Simulation summary

Compound; Space group; System; Method; Remark; Result
TaCl₄ on Si-terminated TaSi₂(101̄2); -; -; r²SCAN+rVV10//rev-vdW-DF2; "the same calculation in rev-vdW-DF2 missed its lab check; some starts fell apart, so it may be short-lived"; "E_ad (negative = bound) -2.52 eV; E_f [reference phases: Ta(s), HCl(g), H₂(g)] -5.07 eV"
InGaZnO₄ with an amorphous structure; -; O atom (bonded to 1 In and 2 Ga at 1.87 to 2.29 Å), non-defective cell, melt-quench realization 4; LAK on r²SCAN geometries; "such values missed their lab check; a learned potential made the glass"; ¹⁷O NMR quadrupolar coupling parameter C_Q 4.55 MHz
Cu₂O(100) with a bridging OH density of 5.6 nm⁻², as a model of the native oxide on Cu; -; reaction Ru(C6H6)(chd) → Ru(C6H6)* + chd (Ru(C6H6)(chd) = (benzene)(1,3-cyclohexadiene)ruthenium), 1.43 nm² supercell; optB88-vdW//r²SCAN+rVV10; not checked against measurements; reaction energy from the separated reactants to the separated products 1.50 eV
dissociative electron ionisation of isolated SiCl(OSiH₃) (products: SiCl, rearranged SiH₃O⁺, 2 e⁻); -; -; CCSD(T)//ωB97X-D3(BJ); not checked against measurements; thermodynamic threshold energy at 0 K 11.68 eV
Si; -; substitutional Sn paired with a H interstitial, spin magnetic moments of 0 and 1 μB in charge states +1 and 0, respectively, metastable in charge state +1; HISS; "one charge is never the lowest (negative U); such values missed their lab check"; "E(q = +1, R_eq of q = 0) − E(q = +1, R_eq of q = +1) 0.14 eV; electron–phonon coupling strength (Huang–Rhys factor) in charge state +1, from the geometry of charge state 0 12; effective harmonic phonon energy of the q = +1 potential energy curve in the +1/0 configuration coordinate diagram 12 meV; E(q = 0, R_eq of q = +1) − E(q = 0, R_eq of q = 0) 0.20 eV; electron–phonon coupling strength (Huang–Rhys factor) in charge state 0, from the geometry of charge state +1 13; effective harmonic phonon energy of the q = 0 potential energy curve in the +1/0 configuration coordinate diagram 15 meV"
α-quartz SiO2; P3221; vacancy of Si, net spin 1 μB at charge -3 and 0 μB at charge -4, in a metastable form at charge -3; DD-r²SCAN; "an unsure charge correction; such values missed their lab check"; "emission linewidth at 0 K for electron capture by the -3 charge state 0.69 eV; emission FWHM at 0 K for hole capture in charge state -4 0.68 eV"
hydrogen-terminated Si(001)-2×1 surface with one germanium atom on the nearest equivalent top-layer site that is not bonded to the reacting site; -; reaction H* + H* → H2(g) (recombinative desorption) at the two atoms of one dimer (Si-H and Si-H), 2.36 nm² surface cell; RPBE//r²SCAN+rVV10; r2SCAN+rVV10 missed its lab check on barriers; "E_act 2.53 eV; E_b,rev referenced to the adsorbed products 0.67 eV"
a-Si₃N₄ with 4.3 NH₂/nm² and 4.3 NH/nm²; -; "reaction [C6H5S]* + HfCp(NMe2)3 → NMe2* + [C6H5S]Hf(C5H5)(NMe2)2 (HfCp(NMe2)3 = (cyclopentadienyl)tris(dimethylamido)hafnium) at a full inhibitor layer of benzenethiol (bound by PhSH + NH2* → C6H5S* + NH3; 3.4 per nm²), 1.16 nm² slab cell, gas phase at 10 Pa"; transition-state theory on ωB97M-V//r²SCAN+rVV10; "not checked against measurements; from a constrained structure, not a true saddle; its edge-sharing tetrahedra may be unusually reactive; one patch of a glass that a learned potential made; the final products' energy is unknown; the slab has a lower form; with estimated vibrations"; "log10 of the site-normalised net rate (s⁻¹) at 150 °C, parallel reactions not considered -62.0; log10 of the site-normalised net rate (s⁻¹) at 250 °C, parallel reactions not considered -51.0; log10 of the site-normalised net rate (s⁻¹) at 350 °C, parallel reactions not considered -43.5"
AlN; -; O interstitial, electrically neutral, 1x10^20 defects/cc; r²SCAN + T-matrix and Boltzmann transport; this method missed its lab check; "mode-averaged phonon-defect scattering rate at 2 THz with only the interatomic force constants (IFCs) perturbed 0.37 ns⁻¹; mode-averaged phonon-defect scattering rate at 3 THz with only the interatomic force constants (IFCs) perturbed 2.0 ns⁻¹; mode-averaged phonon-defect scattering rate at 4 THz with only the interatomic force constants (IFCs) perturbed 7.4 ns⁻¹; mode-averaged phonon-defect scattering rate at 6 THz with only the interatomic force constants (IFCs) perturbed 73 ns⁻¹; mode-averaged phonon-defect scattering rate at 8 THz with only the interatomic force constants (IFCs) perturbed 82 ns⁻¹; mode-averaged phonon-defect scattering rate at 12 THz with only the interatomic force constants (IFCs) perturbed 49 ns⁻¹"
clean Cu(111); -; "RuO4 adsorbed on a full inhibitor layer of acetic acid (bound by AcOH → C2H3O2* + ½ H2; 6.7 per nm²), less one molecule per cell,, 1.48 nm² supercell"; transition-state theory on rev-vdW-DF2//r²SCAN+rVV10; "not checked against measurements; the inhibitors move aside, over an unknown barrier; with estimated vibrations"; "Arrhenius activation energy of molecular desorption at 250 °C 1.54 eV; log10 of the first-order rate constant for molecular desorption in s⁻¹ at 150 °C -1.3; log10 of the first-order rate constant for molecular desorption in s⁻¹ at 250 °C 2.2; log10 of the first-order rate constant for molecular desorption in s⁻¹ at 350 °C 4.6"
4H-SiC(0001), with one OH on each top Si atom; -; reaction O-H* + Ru(tmm)(CO)3 → O-Ru(CO)3(tmm·H)* (Ru(tmm)(CO)3 = tricarbonyl(trimethylenemethane)ruthenium), 0.98 nm² cell; r²SCAN+rVV10; "not checked against measurements; on the hexagonally stacked one of this polytype's two terraces"; reaction energy to the adsorbed products relative to the separated reactants (annealed surface) 0.64 eV
the reactant complex of the gas-phase ligand exchange InCl3 + Al(CH3)3 → In(CH3)Cl2 + Al(CH3)2Cl; -; singlet; PBE0-D3(BJ)//ωB97X-D3(BJ); not checked against measurements; enthalpy change from the free reactants at 298 K -45.9 kJ mol⁻¹
gas-phase reaction Rh(Me-amd)(CO)2 → Rh(Me-amd)(CO) + CO; -; Me-amd: N,N'-dimethylacetamidinate; a collision-limit estimate on r²SCAN-D4//PBE0-D3(BJ) with Lindemann falloff; not checked against measurements; decadic logarithm of the maximum rate coefficient in s⁻¹ at 300 °C in 100 Pa of N₂ -4.0
molybdenum cluster (n = 3) on a monolayer MoTe₂ support; -; lowest-lying isomer found, unreacted with the support; DFT (PBEsol); "the same calculation in r2SCAN+rVV10 missed its lab check; an atom lies within the surface; includes the cost of raising sunken adatoms to the surface; rests on an intact structure that is metastable against reacting with the surface; the flat form isn't level"; adatom detachment energy (one atom, final state an isolated adatom) 0.45 eV
metal-insulator-metal structure with Ru(0001) electrodes and an amorphous Al₂O₃ dielectric; -; "Al atom (bonded to 4 O at 1.74 to 1.90 Å and 1 Ru at 3.08 Å; 2.4 Å into the amorphous Al2O3 from the electrode's outer plane) in a stack"; r²SCAN ΔSCF; "atoms' shifts narrowly missed their lab check; one small model of the interface; the stack has a lower, rebuilt form; the shift's zero is unsure by a few tenths of an eV; the frozen core made Al's shifts 12% off in test molecules"; Al 2p core-electron binding energy shift (ΔCEBE), zeroed at the mean for amorphous Al₂O₃ lying 3 to 5.5 Å from the metal -0.78 eV
a free-standing (010) film of 5 cation layers cut from non-polar orthorhombic (Pbcn) HfO2; -; indexed on a 4.9 × 5.7 × 5.2 Å cell, bare; r²SCAN+rVV10; "not checked against measurements; the k-mesh can miss a band edge"; average bulk-based EA of the two surfaces 2.45 eV
wurtzite AlN with Zn on 16.7% of the cation sites and Hf on 16.7% of the cation sites; -; (0001) film at +3% biaxial strain, one quasi-random Al32Zn8Hf8N48 cell; r²SCAN+rVV10; -; "average Born effective charge of N perpendicular to the c axis -2.68 e; mean Z*_33 of N (3 ∥ c) -2.95 e"
gaseous OsH4; -; name: osmium tetrahydride; ωB97X-D3(BJ); -; "Hirshfeld charge of the osmium atom 0.21 e; Hirshfeld partial charge on each hydrogen atom -0.05 e"
Ru(0001) with one hcp-bound O atom per four top-layer Ru atoms (2×2 periodicity); -; "Ti atom (in Cl3Ti; bonded to 3 Cl, and to 2 O and Ru of the surface) of the adsorbed product of the step TiCl4 → TiCl3* + Cl*, coverage = 0.99/nm2"; r²SCAN on r²SCAN+rVV10 geometries; the product may have lower forms; "atoms-in-molecules (AIM) charge on Ti in the ground state 2.05 e; QTAIM charge of Ti in the presence of the core hole, including the hole's charge 1.69 e; adsorbate's uptake of Bader electrons in response to core ionisation (overstates the charge transfer) 1.21"
H-covered silicon (001) surface with 2×1 periodicity, apart from the reaction site, containing one subsurface Sb atom just under the reaction site; -; reaction Cl* + H* → HCl(g) (recombinative desorption) at neighbouring atoms of two dimers in one row (Si-Cl and Si-H), 2.36 nm² surface cell; HSE06-D3(BJ)//r²SCAN+rVV10; r2SCAN+rVV10 missed its lab check on barriers; "E_act 1.88 eV; E_b,rev referenced to the adsorbed products 0.06 eV"
CHC(O)O adsorbate on Rh(211); -; -; optB88-vdW//rev-vdW-DF2; the same calculation in rev-vdW-DF2 missed its lab check; formation energy relative to CH₄(g), H₂O(g) and H₂(g) 2.41 eV
cleavage of adsorbed SiI into coadsorbed I and Si on an Mo(110) surface with a preexisting Si coverage of 16.9 nm⁻²; -; surface cell area 1.12 nm²; rev-vdW-DF2; "this method missed its lab check on clean surfaces' barriers; the barrier may be too high, as the path starts above the reactants' lowest state; the saddle has no imaginary mode on a rigid slab; the clean surface's value is doubtful"; TS energy shift, covered minus clean surface, gas-referenced 1.57 eV
cyclo[C(CH)CHCHCHCH]_ads → cyclo[C(C)CHCHCHCH]_ads + H_ads at the iridium (111) surface; -; -; RPBE//rev-vdW-DF2; -; reaction barrier measured from the adsorbed reactant 0.69 eV
amorphous multicomponent oxide with In, Ga and Zn cations in a mole ratio of 1:1:2; -; O atom (bonded to 1 In, 1 Ga and 1 Zn at 1.85 to 2.15 Å), non-defective cell, melt-quench realization 6; DFT (r2SCAN); "such values missed their lab check; a learned potential made the glass"; "¹⁷O NMR quadrupolar coupling parameter C_Q 6.71 MHz; EFG tensor asymmetry 0.16"